First-principles data

m-HfO₂, hafnium-site phosphorus (PHf), charge 0, spin 1/2, about C1 symmetry, nucleus: O with 1 P at 1.57 Å and 2 Hf at 2.22 to 2.26 Å, 1.57 Å from the atom with the most spin by r2SCAN on HSE06 geometries (remark: this charge is never the stable one; in a test radical the isotropic part was over 25% off the all-electron value) -> isotropic ¹⁷O hyperfine coupling a -40.7 MHz, axial ¹⁷O hyperfine coupling b (A∥ = a + 2b) -16.7 MHz
pair of neutral Al and In atoms in vacuum, head-on impact, CM-frame energies, lowest electronic state obtained by scalar-relativistic CCSD(T) (remark: not checked against measurements) -> distance of closest approach (at 1 eV) 1.999 Å, distance of closest approach (at 3 eV) 1.847 Å, distance of closest approach (at 10 eV) 1.587 Å, distance of closest approach (at 30 eV) 1.302 Å, distance of closest approach (at 100 eV) 1.015 Å, distance of closest approach (at 300 eV) 0.781 Å
Ni3AuSi6 (space group R-3m), r2SCAN structure by r2SCAN -> ballistic conductance per area (across the (0001) plane) 0.229 ×10¹⁵ S/m², ballistic conductance per area (across the (10-10) plane) 0.521 ×10¹⁵ S/m², ballistic conductance per area (across the (11-20) plane) 0.497 ×10¹⁵ S/m², ballistic conductance per area (across the (10-11) plane) 0.519 ×10¹⁵ S/m²
amorphous indium gallium zinc oxide with an atomic ratio of In:Ga:Zn = 4:2:3, O atom (bonded to 3 In and 1 Ga at 1.99 to 2.21 Å), quenched, defect-free, sample ID 4 by r2SCAN (remark: such values missed their lab check; a learned potential made the glass) -> quadrupole coupling C_Q of ¹⁷O 2.01 MHz, field-gradient asymmetry η 0.59
gaseous S(OH)2, name: dihydroxosulfur by ωB97M-V//ωB97X-D3(BJ) (remark: not checked against measurements; the ion is at best metastable) -> adiabatic electron affinity -0.05 eV, anion vertical detachment energy 2.47 eV
a-GeO₂, reaction Ge-O + H2O → Ge-OH + H-O of one molecule with one Ge-O bond, one bond chosen as representative, 1.75 Å long, coordination 4 O at the attacked Ge and 2 Ge at the leaving O, angle at that O 122° by PBE0-D3(BJ) on r2SCAN+rVV10 geometries (remark: barely checked against measurements; a learned potential made the glass; other bonds change too; probably about 0.2 eV too low, to judge by coupled cluster on molecules; includes the molecule's move from another atom, where it may react more easily; the attacked bond doesn't fully break) -> activation barrier (from the molecule's lowest state beside the bond) 1.40 eV
gaseous diethoxy(methyl)silane (SiHMe(OEt)2), O atom (bonded to C and Si; one of 2 alike), free molecule by RPBE ΔSCF on r2SCAN+rVV10 geometries -> core-level O 1s binding energy (from the vacuum level, calibrated to one measured line) 537.51 eV, core-level O 1s binding-energy shift (relative to O bonded to 2 H in gaseous H2O) -2.39 eV
Mo(110) slab with a CH₂CHCHCH₂ adsorbate layer, supercell area of 1.12 nm² by rev-vdW-DF2 (remark: a forced packing, past saturation) -> work function (4.5 per nm²) 3.82 eV, mean Bader charge per adsorbate (4.5 per nm²) -0.89 e
amorphous SiO₂ with a surface OH density of 4.1 nm⁻², C atom (in C7H18NSi, which has no bond to the surface; bonded to 2 H and 2 C; one of 2 alike) of reacted trimethyl(pyrrolidino)silane (turned into C7H18NSi (with H from the slab, with no bond to the surface)), surface concentration Γ = 0.69 nm⁻² by r2SCAN ΔSCF on r2SCAN+rVV10 geometries (remark: its lab check passed, but had no case like this; one small patch, and a learned potential made the glass; the surface is metastable, as it has a lower form; other products may be lower) -> core-level C 1s binding energy (from the vacuum level of the adsorbate-free surface, calibrated to one measured line) 290.59 eV
clean Ru(0001) surface, inhibitor layer of (diethylamino)trimethylsilane (bound by SiMe3(NEt2) → SiC7H18N* + ½ H2), surface cell area 1.57 nm² by r2SCAN+rVV10 (remark: this method missed its lab check on layers' densities and losses; a molecule has in effect broken) -> reaction energy per added molecule (from 0 to 0.6 per nm²) -1.92 eV, reaction energy per added molecule (from 0.6 to 1.3 per nm²) -0.76 eV
dissociation of adsorbed AlCl₂ into AlCl* and Cl* on Al-terminated θ-CuAl₂(001) by harmonic transition-state theory on optB88-vdW//rev-vdW-DF2 (remark: the same calculation in rev-vdW-DF2 missed its lab check on barriers) -> log10 of the forward rate constant in s⁻¹ (200 °C) 8.3, log10 of the forward rate constant in s⁻¹ (300 °C) 9.1, log10 of the forward rate constant in s⁻¹ (400 °C) 9.7, log10 of the backward rate constant in s⁻¹ (300 °C, per site at unit coverages) 11.2
β-Si₃N₄, carbon interstitial (Cᵢ), charge +1, spin 1/2, about C1 symmetry, nucleus: N with 3 Si at 1.71 to 1.73 Å, 2.77 Å from the atom with the most spin by HSE06 -> isotropic ¹⁴N hyperfine coupling a 6.15 MHz, axial ¹⁴N hyperfine coupling b (A∥ = a + 2b) 1.24 MHz, quadrupole coupling eQVzz/h of ¹⁴N -2.10 MHz, field-gradient asymmetry η 0.18, net spin on the atom (in its Voronoi cell) 0.022 electrons, net s spin on the atom (in its PAW sphere) 0.002 electrons
rearranged form of hydroxylated hexagonal La2O3(0001), with OH, after replacing 5.0 OH per nm² by Br, reaction OH(surface) + HBr(g) → Br(surface) + H2O(g), 1.20 nm² cell by rev-vdW-DF2//r2SCAN+rVV10 (remark: not checked against measurements; a rebuilt layer, which a real surface needn't reach) -> mean reaction energy (from zero up to this coverage) -0.82 eV, mean reaction energy (from 2.5 per nm² up to this coverage) -0.52 eV
an isolated pair of neutral Cl and Ba atoms, lowest electronic state found, classical scattering by the repulsive part of the potential, by centre-of-mass energy by scalar-relativistic MP2 (remark: not checked against measurements) -> momentum-transfer cross section (at 100 eV) 4.96 Å², momentum-transfer cross section (at 300 eV) 2.92 Å², momentum-transfer cross section (at 1000 eV) 1.42 Å², momentum-transfer cross section (at 3000 eV) 0.683 Å²
vacancy-compensated Mg-doped Pca2₁ Hf₀.₅Zr₀.₅O₂, Mg on 3.12% of cation sites and vacancies on 1.56% of O sites, polar-phase (111) in-plane lattice, ε∥ = +3%, this phase in its lowest-energy epitaxial orientation, single quasirandom Zr₁₆Hf₁₅MgO₆₃ supercell by PBEsol (remark: not checked against measurements) -> shortest edge of the pseudocubic cell 5.100 Å, middle edge of the pseudocubic cell 5.108 Å, longest edge of the pseudocubic cell 5.303 Å
pair of neutral Cl and Sn atoms in vacuum, Sn → Cl (at rest), vs. E_lab, classical scattering on the repulsive part of V(r), lowest state found by scalar-relativistic r2SCAN (remark: not checked against measurements) -> nuclear stopping cross section (at 435 eV) 667 eV Å², nuclear stopping cross section (at 1305 eV) 1190 eV Å², nuclear stopping cross section (at 4349 eV) 2070 eV Å², nuclear stopping cross section (at 13046 eV) 3020 eV Å²
clean Ir(111) surface, O atom (bonded to C, and to Ir of the surface; accepting an H bond from O) of intact adsorbed hexafluoroacetylacetone (enol), surface concentration Γ = 0.98 nm⁻² by r2SCAN ΔSCF on r2SCAN+rVV10 geometries (remark: not checked against measurements) -> core-level O 1s binding-energy shift (relative to O bonded to C in gaseous Hhfac, after adding the adsorbate-free surface's work function) -2.96 eV, initial-state part of the O 1s shift (relative to O bonded to C in gaseous Hhfac, after adding the adsorbate-free surface's work function) 0.14 eV, final-state (screening) part of the O 1s shift (relative to O bonded to C in gaseous Hhfac, after adding the adsorbate-free surface's work function) -3.10 eV
wurtzite GaN (space group P63mc), interstitial Rh, in its lowest form at each charge by DD-r2SCAN (remark: not checked against measurements) -> relaxation volume (charge +1, Fermi level at the valence band top) 16.5 Å³, relaxation volume (charge +1, Fermi level at the conduction band bottom) 22.5 Å³, slope of the formation energy with tensile biaxial strain in the (001) plane (charge +1, Fermi level at the valence band top) -416 meV/%, slope of the formation energy with tensile strain under uniaxial stress along [100] (charge +1, Fermi level at the valence band top) -140 meV/%
reaction S(O)₂(OH)(OOH) + Si(OH)₂(GeH₃)₂ → H₂SO₄ + Si(OH)₂(GeH₃)(OGeH₃) in aqueous solution, undissociated species, c = 1 mol/L, pure H2O as implicit solvent only by LC-ωPBE-D3(BJ)/SMD//B3LYP-D4 (remark: checked against only a few measurements) -> Gibbs energy of reaction at 25 °C -489.1 kJ/mol
diamond-cubic Ge (space group Fd-3m), Au on Ge's site, net spin 0 μB at charge -1 and 1 μB at charge -2 by HSE06 (remark: the spin is unsure; such values missed their lab check) -> relaxation energy (charge -1, from the geometry of charge -2) 0.09 eV, Huang Rhys factor (charge -1, from the geometry of charge -2) 7.5, effective phonon energy (charge -1, along the -1/-2 configuration coordinate) 11 meV, relaxation energy (charge -2, from the geometry of charge -1) 0.09 eV, Huang Rhys factor (charge -2, from the geometry of charge -1) 8.0, effective phonon energy (charge -2, along the -1/-2 configuration coordinate) 11 meV
interstitial chlorine in amorphous indium gallium zinc oxide (In:Ga:Zn = 5:1:3), charge -1, as a chloride ion, with Cl bonded to Zn at 2.25 Å, In at 2.64 Å, Zn at 2.66 Å by r2SCAN (remark: a learned potential made the glass) -> highest harmonic wavenumber of the defect's atoms, with the host held 299 cm-1, Bader charge of that Cl -0.68 e
Ag (space group Fm-3m), Ag-site Au at the (111) ISF by r2SCAN (VASP) -> Bader charge of Au (on the site nearest the fault plane) -0.4 e, shortest Au-Ag distance (on the site nearest the fault plane) 2.907 Å, displacement of Au off its site (on the site nearest the fault plane) 0.00 Å, Bader charge of Au (far from the fault) -0.4 e, shortest Au-Ag distance (far from the fault) 2.906 Å, displacement of Au off its site (far from the fault) 0.00 Å
Si–Si bond rupture in aqueous medium with HF as the etching species (silicon represented by the cluster SiH₂(OH)–Si(OH)₃), associative pathway, 3 additional explicit waters, etchant concentration 1 mol/L by DLPNO-CCSD(T)/CBS//B3LYP-D4 plus ωB97M-V/SMD solvation (remark: this method missed its lab check; in ωB97M-V/SMD it lies below a neighboring minimum, so is no barrier from that side) -> Gibbs energy of the third transition state relative to the separated reactants (3 H transfers, 25 °C) 82.8 kJ/mol
a-Ta₂O₅, reaction Ta-O + H2 → Ta-H + H-O of one molecule with one Ta-O bond, mean value for 3 representative bonds by r2SCAN on r2SCAN+rVV10 geometries (remark: the same calculation in r2SCAN+rVV10 missed its lab check on reaction energies; a learned potential made the glass; the search is unsure in glasses with a metal; reducing the cations instead may be far more favourable; at some sites the attacked bond doesn't fully break) -> reaction energy (from the free gas and the empty glass, negative if favourable) 1.44 eV